Computed values

1. low-density amorphous InGaZnO4 (5.24 g/cm³), O atom (bonded to 1 In and 2 Ga; 3.73 Å from the defect) at an O vacancy (charge 0; the missing O was bonded to 1 In, 1 Ga and 2 Zn; nearest metals Ga at 1.5 Å, In at 1.9 Å, Zn at 2.4 Å, Zn at 2.5 Å and Zn at 3.6 Å): HSE06 on r2SCAN geometries (remark: such values missed their lab check; a learned potential made the glass) ¹⁷O QCC (C_Q) 3.48 MHz